sodium gold bromide (NaAuBr4) (P-1) by r2SCAN+rVV10 → volume 29.3 Å³/atom
lithium molybdenum oxide (Li4Mo5O10) (C2/m) by r2SCAN+U → volume 10.8 Å³/atom
silver niobium oxide (Ag3NbO4) (P2/c) by DFT-r2SCAN → volume 13.9 Å³/atom
Bi2Cl3GaTe3 (R-3) by r2SCAN+rVV10 → volume 30.4 Å³/atom